Calculations on O on C's site next to interstitial F in 4H-SiC [P63mc] (4H polytype, charge 0, spin 1/2, on the quasi-cubic site of C, about Cs symmetry, nucleus: C with 4 Si at 1.87 to 1.89 Å, 4.46 Å from the atom with the most spin, mean of 2 alike) with PBEsol on HSE06 geometries yield a ¹³C Fermi contact term a of 34.2 MHz, an anisotropic ¹³C HFC A_aniso (A∥ = A_iso + 2A_aniso) of 0.88 MHz and a N↑ − N↓ in the atom's Voronoi cell of 0.013 electrons.
With HSE06, we obtain for the point defect V_C in carbon (C) [Fd-3m] (charge +1, spin 1/2, about C2v symmetry, nucleus: C with 4 C at 1.50 to 1.56 Å, 1.5 Å from the atom with the most spin, mean of 4 alike) a ¹³C Fermi contact term a of -15.7 MHz, an anisotropic ¹³C HFC A_aniso (A∥ = A_iso + 2A_aniso) of 1.25 MHz, a N↑ − N↓ in the atom's Voronoi cell of -0.002 electrons, a s-orbital spin population in the atom's PAW sphere of -0.003 electrons and a p-projected spin magnetization within the atom's PAW sphere of -0.009 electrons.